Calculated properties

Within GGA-PBEsol, a (110) film of TiNb (about 14 Å thick, with Ta for the outermost Nb) is found to have a vacuum work function of 4.6 eV.

TaZr2CrC4 (Cmmm) was studied in r²SCAN+rVV10, where its N(E) within ~0.4 eV of EF equals 0.206 states/eV per atom, its spin polarisation in the vicinity of the Fermi level equals 23.24 % and its largest on-site spin moment equals 2.459 μB.

The (1 0 0) surface of SnTiZr (I4/mmm) (7.9 Å film) was studied in HSE06 hybrid DFT, where its vacuum work function equals 4.0 eV.

Within AM05, Mg substituting for Mo in MoB (C2/c) (1 in 14) (remark: doubtful: it includes the strain energy of another functional's geometry) is found to have an energy of substitution of 1.4 eV.

Within RS-DDH, Mo3WSe4Te4 (Pmm2) is found to have a theoretical width of the largest electronic gap close to EF of 1.121 eV and a theoretical ε(lowest unoccupied) − ε(highest occupied) of 1.121 eV.

Within r2SCAN meta-GGA, CuNi2 (I41/amd) is found to have a formation energy of 0.1 eV/atom.

Pd3Cu (P63/mmc) was studied in PBEsol+SOC, where its mean atomic volume equals 14 Å^3/atom.

Rb3KZn2Pb2 (Pm) was studied in v2-sregTM, where its theoretical bandgap energy equals 0.2 eV.